DFT results

[HSE] KSeF₅ [Pnma]: calculated bandgap = 6.26 eV
[r2SCAN+rVV10] Sr2Rh3AgBi4 [P-4m2]: mean Bader charge on strontium atoms = 1.42 e, mean Bader charge on rhodium atoms = -0.77 e, mean Bader charge on silver atoms = -0.27 e, mean Bader charge on bismuth atoms = -0.06 e
[r²SCAN] Y-Pt-In compound Y₃Pt₂In₃ [P6̄2m]: DOS(EF) (with SOC) = 0.52 per eV per atom
[r²SCAN] FeSi₃ (iron silicide) [P2₁/m]: bare intraband plasma frequency ħω_p = 1.68 eV, minimum Drude plasma frequency over polarization directions = 1.07 eV, energy of the lowest-lying plasmon = 20.90 eV, total solar absorptance of an opaque surface = 51 %, visible light transmittance of a 10 nm film = 22 %, hyperbolic window width = 0.00 eV